Hf3MoSi4 (hafnium molybdenum silicide) (Pm, no. 6) / PET-OMat-S (machine-learned potential) / shear modulus (Hill average) 93.07 GPa / Young's modulus (Hill average) 234.0 GPa